compound	space group	system	theory	result
CdInLaSr	F-43m	-	DFT-PBEsol	min. optical phonon freq. at Γ (imag. as negative) 69.85 cm-1; electron-phonon coupling constant λ 0.471; 300 K electron mean free path 7.209 nm
Hf4Ru	I4/m	P = 6 GPa	SevenNet-0 (machine-learned potential)	min. optical phonon freq. at Γ (imag. as negative) 51.52 cm-1